Computed values

When Na3La9O3(BO3)8 [P-62m] is calculated with r2SCAN meta-GGA, the isochoric specific heat at 298 K is 0.449 J/(g K).

We ran r2SCAN+rVV10 on Mg5Se4Te [I-4m2, no. 119] and found that its isochoric specific heat at 298 K is 0.407 J/(g K).

We ran r2SCAN+rVV10 on As4Ga4HgSe [R3m, no. 160] and found that its isochoric specific heat at 298 K is 0.272 J/(g K).

When BeZnSn2As4 [I-4] is calculated with r2SCAN meta-GGA, the isochoric specific heat at 298 K is 0.297 J/(g K).

When CaCl2·2H2O [Pbcn, no. 60] is calculated with r2SCAN+rVV10, the isochoric specific heat at 298 K is 1.01 J/(g K).

We ran r2SCAN meta-GGA on Na3O3SV [R3c, no. 161] and found that its isochoric specific heat at 298 K is 0.821 J/(g K).

When Y2(CO3)3 [I213] is calculated with r2SCAN meta-GGA, the isochoric specific heat at 298 K is 0.599 J/(g K).

When Ba6Sc2W3O18 (barium scandium tungsten oxide) [R-3m, no. 166] is calculated with r2SCAN meta-GGA, the isochoric specific heat at 298 K is 0.331 J/(g K).

When AgAl5Te8 (silver aluminum telluride) [P-42m, no. 111] is calculated with r2SCAN+rVV10, the isochoric specific heat at 298 K is 0.258 J/(g K).

We ran r2SCAN meta-GGA on BaAg2O2 (barium silver oxide) [I4_1/amd, no. 141] and found that its isochoric specific heat at 298 K is 0.291 J/(g K).

We ran r2SCAN+rVV10 on SrIn2P2 (strontium indium phosphide) [P6_3/mmc, no. 194] and found that its isochoric specific heat at 298 K is 0.307 J/(g K).

When Sr2Mn3O8 (strontium manganese oxide) [C2/m, no. 12] is calculated with r2SCAN+U, the isochoric specific heat at 298 K is 0.516 J/(g K).

We ran r2SCAN+rVV10 on BClF4O2 [Cc, no. 9] and found that its isochoric specific heat at 298 K is 0.895 J/(g K).

When Cd3ZnTe4 [I-42m] is calculated with r2SCAN+rVV10, the isochoric specific heat at 298 K is 0.213 J/(g K).

When BiFO4W [C2/m, no. 12] is calculated with r2SCAN meta-GGA, the isochoric specific heat at 298 K is 0.291 J/(g K).

When YCuTe2 (yttrium copper telluride) [P3m1, no. 156] is calculated with r2SCAN+rVV10, the isochoric specific heat at 298 K is 0.237 J/(g K).